Relaxed structures from a DFT study of cyclo[C(CH3)(Si)CHCHCHCH] adsorbed on Si-terminated HfSi(210) (axes b < c < a)

They can include metastable forms and reference structures, such as a clean host or a free molecule. Learned potentials proposed many of the starting structures, and made any amorphous part.

A slab (C6H7Hf24Si25), relaxed in rev-vdW-DF2 with the first 20 atoms held:
62
Lattice="11.48 0 0 -4.7718 9.3161 0 0 0 25" pbc="T T F"
Si 0.788 1.233 6
Si 4.815 4.577 6
Si -1.598 5.891 6
Si 2.429 9.235 6
Hf 9.566 1.217 6.156
Hf 3.223 2.393 6.156
Hf 7.18 5.875 6.156
Hf 0.837 7.051 6.156
Hf 6.514 2.595 6.669
Hf 0.172 3.771 6.669
Hf 4.129 7.253 6.669
Hf -2.214 8.428 6.669
Si 4.923 0.411 6.825
Si 8.95 3.754 6.825
Si 2.537 5.069 6.825
Si 6.564 8.412 6.825
Si 2.329 3.303 8.543
Si 7.395 4.618 8.543
Si -0.057 7.961 8.543
Si 5.009 9.276 8.543
Hf 2.302 9.304 8.733
Hf 0.732 1.114 8.76
Hf 4.69 4.605 8.768
Hf -1.652 5.772 8.757
Hf 4.031 1.338 9.238
Hf 9.178 2.492 9.24
Hf 1.645 5.981 9.232
Hf 6.803 7.132 9.239
Si 0.072 3.761 9.35
Si 4.082 7.173 9.35
Si -2.32 8.419 9.344
Si 6.461 2.522 9.435
Si 2.448 7.947 11.069
Hf 2.241 3.35 11.181
Hf 7.368 4.557 11.194
Hf -0.202 7.996 11.17
Hf 4.942 9.219 11.2
Si -2.543 6.741 11.349
Si -0.15 2.094 11.35
Si 4.959 3.309 11.381
Hf 1.574 0.084 11.63
Hf -0.806 4.759 11.619
Hf 4.327 5.91 11.673
Hf 6.799 1.155 11.83
Si 3.956 1.206 12.036
Si 9.049 2.616 12.017
Si 1.59 5.849 12.074
Si 6.673 7.203 12.062
Si 3.655 8.055 13.183
H 0.653 8.783 14.113
H 6.031 2.078 14.256
C 1.623 9.207 14.368
C 6.717 1.25 14.46
C 2.725 8.409 14.938
C 7.996 1.36 15.116
H 1.792 6.458 15.124
H 8.523 2.296 15.291
C 8.45 0.102 15.431
C 2.427 7.139 15.711
H 4.63 9.172 15.902
H 3.354 6.603 15.96
H 1.904 7.383 16.65

A slab (C6H7Hf24Si25), relaxed in rev-vdW-DF2 with the first 20 atoms held:
62
Lattice="11.48 0 0 -4.7718 9.3161 0 0 0 25" pbc="T T F"
Si 0.788 1.233 6
Si 4.815 4.577 6
Si -1.598 5.891 6
Si 2.429 9.235 6
Hf 9.566 1.217 6.156
Hf 3.223 2.393 6.156
Hf 7.18 5.875 6.156
Hf 0.837 7.051 6.156
Hf 6.514 2.595 6.669
Hf 0.172 3.771 6.669
Hf 4.129 7.253 6.669
Hf -2.214 8.428 6.669
Si 4.923 0.411 6.825
Si 8.95 3.754 6.825
Si 2.537 5.069 6.825
Si 6.564 8.412 6.825
Si 2.329 3.303 8.543
Si 7.395 4.618 8.543
Si -0.057 7.961 8.543
Si 5.009 9.276 8.543
Hf 4.693 4.664 8.677
Hf 2.307 9.243 8.74
Hf 0.737 1.113 8.764
Hf -1.653 5.767 8.764
Hf 4.032 1.307 9.216
Hf 9.194 2.481 9.25
Hf 1.639 6 9.227
Hf 6.793 7.148 9.25
Si 0.067 3.767 9.342
Si 6.501 2.467 9.353
Si 4.077 7.179 9.395
Si -2.315 8.413 9.36
Si 4.862 3.287 10.857
Hf 2.211 3.368 11.2
Hf -0.153 8.031 11.238
Hf 4.992 9.193 11.188
Si -0.153 2.088 11.344
Hf 7.291 4.491 11.25
Si 2.59 7.961 11.279
Si -2.565 6.726 11.365
Hf 1.552 0.068 11.626
Hf -0.811 4.746 11.623
Hf 4.349 5.785 11.699
Hf 6.675 1.254 11.808
Si 9.041 2.541 12.044
Si 1.583 5.866 12.035
Si 3.902 1.295 12.077
Si 6.614 7.207 12.06
Si 5.109 3.398 13.136
H 0.672 7.914 13.7
C 0.676 8.961 14.032
H 7.652 0.059 14.054
C 6.636 0.446 14.181
C 4.418 0.245 14.811
H 8.021 2.831 14.917
H -1.367 9.175 14.918
C 6.311 1.52 15.069
C 4.942 1.385 15.428
C 7.277 2.495 15.656
H 4.401 2.069 16.08
H 6.761 3.38 16.057
H 7.831 2.028 16.488

A slab (C6H7Hf24Si25), relaxed in rev-vdW-DF2 with the first 20 atoms held:
62
Lattice="11.48 0 0 -4.7718 9.3161 0 0 0 25" pbc="T T F"
Si 0.788 1.233 6
Si 4.815 4.577 6
Si -1.598 5.891 6
Si 2.429 9.235 6
Hf 9.566 1.217 6.156
Hf 3.223 2.393 6.156
Hf 7.18 5.875 6.156
Hf 0.837 7.051 6.156
Hf 6.514 2.595 6.669
Hf 0.172 3.771 6.669
Hf 4.129 7.253 6.669
Hf -2.214 8.428 6.669
Si 4.923 0.411 6.825
Si 8.95 3.754 6.825
Si 2.537 5.069 6.825
Si 6.564 8.412 6.825
Si 2.329 3.303 8.543
Si 7.395 4.618 8.543
Si -0.057 7.961 8.543
Si 5.009 9.276 8.543
Hf 7.077 0.005 8.713
Hf 0.73 1.115 8.756
Hf 4.689 4.602 8.761
Hf -1.65 5.77 8.766
Hf 4.032 1.343 9.229
Hf 1.642 5.975 9.235
Hf 6.805 7.132 9.232
Hf 9.175 2.486 9.252
Si 4.087 7.167 9.34
Si -2.319 8.42 9.341
Si 6.456 2.53 9.429
Si 0.07 3.758 9.353
Si 2.421 7.985 10.984
Hf 2.236 3.351 11.182
Hf 7.372 4.537 11.203
Hf -0.214 8.002 11.194
Hf 4.933 9.178 11.21
Si -0.16 2.075 11.34
Si 4.952 3.328 11.379
Si -2.541 6.728 11.36
Hf 1.57 0.075 11.619
Hf -0.801 4.745 11.628
Hf 4.332 5.932 11.68
Hf 6.759 1.175 11.8
Si 3.932 1.216 12.001
Si 9.044 2.578 12.038
Si 1.604 5.87 12.095
Si 6.681 7.191 12.052
Si 3.316 7.947 13.134
C 7.046 0.803 14.497
C 5.684 1.051 14.531
H 7.835 1.552 14.53
H 5.222 2.036 14.486
C 2.509 8.669 14.796
C 0.222 9.127 14.843
H -0.86 9.018 14.908
C 1.145 8.137 15.013
H 0.938 7.092 15.242
H 4.532 8.794 15.625
C 3.544 8.391 15.897
H 3.653 7.31 16.067
H 3.224 8.866 16.838

A slab (C6H7Hf24Si25), relaxed in rev-vdW-DF2 with the first 20 atoms held:
62
Lattice="11.48 0 0 -4.7718 9.3161 0 0 0 25" pbc="T T F"
Si 0.788 1.233 6
Si 4.815 4.577 6
Si -1.598 5.891 6
Si 2.429 9.235 6
Hf 9.566 1.217 6.156
Hf 3.223 2.393 6.156
Hf 7.18 5.875 6.156
Hf 0.837 7.051 6.156
Hf 6.514 2.595 6.669
Hf 0.172 3.771 6.669
Hf 4.129 7.253 6.669
Hf -2.214 8.428 6.669
Si 4.923 0.411 6.825
Si 8.95 3.754 6.825
Si 2.537 5.069 6.825
Si 6.564 8.412 6.825
Si 2.329 3.303 8.543
Si 7.395 4.618 8.543
Si -0.057 7.961 8.543
Si 5.009 9.276 8.543
Hf 0.74 1.104 8.765
Hf 4.685 4.618 8.757
Hf -1.646 5.763 8.756
Hf 2.304 9.275 8.751
Hf 4.026 1.339 9.245
Hf 9.173 2.497 9.239
Hf 1.641 5.994 9.234
Hf 6.791 7.143 9.236
Si 6.444 2.526 9.346
Si 0.076 3.758 9.341
Si 4.067 7.176 9.408
Si -2.311 8.424 9.358
Hf 2.239 3.346 11.178
Hf 7.399 4.492 11.172
Hf -0.129 8.02 11.182
Hf 4.959 9.221 11.231
Si -0.146 2.099 11.312
Si 4.944 3.336 11.319
Si -2.444 6.724 11.322
Si 2.548 7.98 11.319
Hf 6.731 1.254 11.619
Hf -0.774 4.726 11.632
Hf 1.564 0.073 11.655
Hf 4.384 5.924 11.787
Si 6.793 7.049 11.938
Si 1.595 5.865 12.048
Si 3.977 1.205 12.077
Si 9.039 2.551 12.054
Si 5.597 8.231 13.507
H 4.396 4.02 14.089
C 4.923 4.931 14.372
C 4.342 6.19 14.519
H 3.276 6.417 14.471
H 6.994 4.171 14.822
C 6.283 4.997 14.855
C 5.343 7.114 15.133
C 6.53 6.258 15.325
H 7.473 6.623 15.732
H 4.017 8.623 15.987
C 4.872 7.999 16.286
H 5.679 8.668 16.62
H 4.563 7.374 17.139

A slab (C6H7Hf24Si25), relaxed in rev-vdW-DF2 with the first 20 atoms held:
62
Lattice="11.48 0 0 -4.7718 9.3161 0 0 0 25" pbc="T T F"
Si 0.788 1.233 6
Si 4.815 4.577 6
Si -1.598 5.891 6
Si 2.429 9.235 6
Hf 9.566 1.217 6.156
Hf 3.223 2.393 6.156
Hf 7.18 5.875 6.156
Hf 0.837 7.051 6.156
Hf 6.514 2.595 6.669
Hf 0.172 3.771 6.669
Hf 4.129 7.253 6.669
Hf -2.214 8.428 6.669
Si 4.923 0.411 6.825
Si 8.95 3.754 6.825
Si 2.537 5.069 6.825
Si 6.564 8.412 6.825
Si 2.329 3.303 8.543
Si 7.395 4.618 8.543
Si -0.057 7.961 8.543
Si 5.009 9.276 8.543
Hf 0.732 1.119 8.748
Hf 4.69 4.621 8.747
Hf -1.657 5.772 8.757
Hf 2.304 9.26 8.755
Hf 1.628 5.989 9.225
Hf 6.793 7.155 9.229
Hf 4.043 1.314 9.256
Hf 9.18 2.475 9.253
Si 0.056 3.763 9.331
Si -2.312 8.419 9.337
Si 6.476 2.504 9.37
Si 4.082 7.166 9.383
Si 4.852 3.273 11.088
Hf 2.159 3.399 11.17
Hf 7.368 4.544 11.225
Si 2.612 7.921 11.226
Hf -0.123 8.055 11.23
Hf 4.963 9.218 11.184
Si -0.172 2.103 11.335
Si -2.534 6.764 11.355
Hf 1.49 0.063 11.562
Hf -0.811 4.753 11.611
Hf 4.366 5.829 11.713
Hf 6.734 1.216 11.755
Si 6.616 7.252 12.004
Si 3.726 1.3 12.082
Si 9.068 2.565 12.061
Si 1.596 5.882 12.071
Si 5.771 3.798 13.188
C 0.719 9.247 13.481
H 0.337 8.212 13.608
C 4.564 1.115 13.806
C 6.774 0.247 14.063
H 2.84 8.868 14.134
C 6.827 1.581 14.431
C 5.476 2.248 14.382
H 3.789 0.843 14.547
H 7.704 2.061 14.868
H 4.006 3.212 15.659
C 5.001 2.748 15.751
H 5.686 3.499 16.172
H 4.934 1.906 16.461
